Calculated properties

P-doped amorphous SiO2 (PSG) with eight Si atoms for every P atom (simulation cell Si₃₂P₄O₇₄), reaction P-O + NH3 → P-NH2 + H-O of one molecule with one P-O bond, at one 1.58 Å bond picked for a low product, with the attacked P bonded to 4 O, and the leaving O to 1 P and 1 Si at an angle of 147° to the bond, with the molecule beside it, before it reacts
functional: r²SCAN+rVV10
remark: the glass is a bond-switching model; other bonds change too
Bader charge of the attacked P: 3.78 e
Bader charge of the leaving O: -1.60 e
Bader charge of the molecule's N: -1.37 e
Bader charge of the transferred H: 0.45 e

borophosphosilicate glass with three B and two P to 14 Si (modelled as Si28B6P4O75), reaction P-O + H2 → P-H + H-O of one molecule with one P-O bond, at one 1.56 Å bond picked as typical, with the attacked P bonded to 4 O, and the leaving O to 1 P and 1 Si at an angle of 147° to the bond, at the transition state
functional: r²SCAN+rVV10
remark: the glass is a bond-switching model; the highest of 2 saddles; the H passes by way of another atom; a higher saddle may lie on the way
Bader charge of the attacked P: 3.69 e
Bader charge of the leaving O: -1.60 e
Bader charge of the molecule's attacking H: -0.42 e
Bader charge of the transferred H: 0.44 e